Computed values

## β-Ga2O3 (010), clean surface, reaction Ga* + 3 HCl(g) + NH3(g) → Ga vacancy holding 3 H + GaCl3(NH3)(g) at a top Ga atom (originally bonded to 3 O), cell area 1.37 nm²
r²SCAN+rVV10 results
remark: not checked against measurements; the surface is metastable, as it has a lower form
overall energy of reaction per atom etched: -5.38 eV

## fluorinated rutile SnO2(110) (9.3 F/nm²), reaction Sn* + 4 F* + 4 Hhfac(g) → Sn vacancy + Sn(hfac)4(g) + 4 HF(g) at a top Sn atom (originally bonded to 5 O and 1 F), cell area 1.29 nm²
rev-vdW-DF2//r²SCAN+rVV10 results
remark: r2SCAN+rVV10 missed its lab check on which materials etch; sensitive to the slab's thickness; the last uptake includes an O atom's return to its site
overall energy of reaction per atom etched: 4.65 eV

## ZnF2(110) carrying one additional ZnF2 formula unit, reaction Zn* + 2 F* + Hhfac(g) → ZnF(hfac)(g) + HF(g) at the added Zn atom (originally bonded to 5 F), cell area 1.65 nm²
rev-vdW-DF2//r²SCAN+rVV10 results
remark: r2SCAN+rVV10 missed its lab check on which materials etch
overall energy of reaction per atom etched: 1.43 eV

## β-ZrF4(-111), reaction Zr* + 4 F* + 2 PMe3(g) → Zr vacancy + ZrF4(PMe3)2(g) at a top Zr atom (originally bonded to 6 F), 1.80 nm² cell
r²SCAN+rVV10 results
remark: not checked against measurements
overall energy of reaction per atom etched: 1.08 eV

## fluorinated wurtzite ZnO(10-10), with 11.9 F per nm², reaction Zn* + 2 F* + 2 SiH4(g) → Zn vacancy + ZnH2(g) + 2 SiH3F(g) at a top Zn atom (originally bonded to 4 F and 1 O), 1.34 nm² cell
rev-vdW-DF2//r²SCAN+rVV10 results
remark: r2SCAN+rVV10 missed its lab check on which materials etch; the surface is metastable, as it has a lower form
overall energy of reaction per atom etched: 1.00 eV

## SrF2 (111) surface, reaction Sr* + 2 F* + CH4(g) → Sr vacancy + SrF(CH3)(g) + HF(g) at a top Sr atom (originally bonded to 7 F), cell area 1.29 nm²
RPBE//r²SCAN+rVV10 results
remark: r2SCAN+rVV10 missed its lab check on which materials etch
overall energy of reaction per atom etched: 7.71 eV

## HfF4 (100) surface, reaction Hf* + 4 F* + 2 SiBr4(g) → Hf vacancy + HfF2Br2(g) + 2 SiFBr3(g) at a top Hf atom (originally bonded to 6 F), cell area 1.52 nm²
rev-vdW-DF2//r²SCAN+rVV10 results
remark: r2SCAN+rVV10 missed its lab check on which materials etch
overall energy of reaction per atom etched: 2.17 eV

## SnF4 (001) surface, reaction Sn* + 4 F* + Ga(NMe2)3(g) → Sn vacancy + SnF3(NMe2)(g) + GaF(NMe2)2(g) at a top Sn atom (originally bonded to 6 F), cell area 1.65 nm²
rev-vdW-DF2//r²SCAN+rVV10 results
remark: r2SCAN+rVV10 missed its lab check on which materials etch
overall energy of reaction per atom etched: 2.84 eV

## amorphous Al2O3 with 7.2 F per nm², reaction Al* + 3 F* + 3 CH4(g) → Al vacancy + Al(CH3)3(g) + 3 HF(g) at a top Al atom (originally bonded to 2 O and 2 F), 1.11 nm² cell
rev-vdW-DF2//r²SCAN+rVV10 results
remark: r2SCAN+rVV10 missed its lab check on which materials etch; one patch of a glass that a learned potential made; the surface is metastable, as it has a lower form
overall energy of reaction per atom etched: 8.49 eV

## AlF3/α-AlF3(01-12) with one AlF3 unit added, reaction Al* + 3 F* + 2 NMe3(g) → AlF3(NMe3)2(g) at the added Al atom (originally bonded to 5 F), cell area 1.92 nm²
ωB97M-V//r²SCAN+rVV10 results
remark: not checked against measurements
overall energy of reaction per atom etched: 0.21 eV

## bulk solid phase of InF3 in R-3c, etch reaction InF3(s) + 2 HI(g) → InFI2(g) + 2 HF(g)
rev-vdW-DF2//r²SCAN+rVV10 results
remark: only r2SCAN+rVV10 has a lab check's verdict
overall energy of reaction per atom etched: 1.01 eV

## NiCl2 (10-14) surface, reaction Ni* + 2 Cl* + HCOOH(g) → Ni vacancy + NiCl(HCOO)(g) + HCl(g) at a top Ni atom (originally bonded to 5 Cl), cell area 1.44 nm²
HSE06-D3(BJ)//r²SCAN+rVV10 results
remark: r2SCAN+rVV10 missed its lab check on which materials etch
overall energy of reaction per atom etched: 3.56 eV

## CuCl2 (001) surface, reaction Cu* + 2 Cl* + CO(g) → Cu vacancy + CuCl2(CO)(g) at a top Cu atom (originally bonded to 4 Cl), cell area 1.67 nm²
HSE06-D3(BJ)//r²SCAN+rVV10 results
remark: not checked against measurements; a lower magnetic state may exist; its electronic state is in doubt
overall energy of reaction per atom etched: 3.10 eV

## bare bixbyite-type Y2O3(111), reaction Y* + 3 H(Me2amd)(g) → Y vacancy holding 3 H + Y(Me2amd)3(g) (Me2amd = N,N'-dimethylacetamidinate) at a top Y atom (originally bonded to 5 O), cell area 1.94 nm²
ωB97M-V//r²SCAN+rVV10 results
remark: r2SCAN+rVV10 missed its lab check on which materials etch
overall energy of reaction per atom etched: 0.82 eV

## fivefold-coordinated site on GaF3(01-12), reaction Ga* + 3 F* + 2 CH4(g) → Ga vacancy + GaF(CH3)2(g) + 2 HF(g) at a top Ga atom (originally bonded to 5 F), cell area 2.01 nm²
RPBE//r²SCAN+rVV10 results
remark: r2SCAN+rVV10 missed its lab check on which materials etch
overall energy of reaction per atom etched: 3.79 eV

## HfF4 in amorphous form, reaction Hf* + 4 F* + Hacac(g) → Hf vacancy + HfF3(acac)(g) + HF(g) at a top Hf atom (originally bonded to 6 F), cell area 1.39 nm²
HSE06-D3(BJ)//r²SCAN+rVV10 results
remark: r2SCAN+rVV10 missed its lab check on which materials etch; one site of one small amorphous model
overall energy of reaction per atom etched: 2.43 eV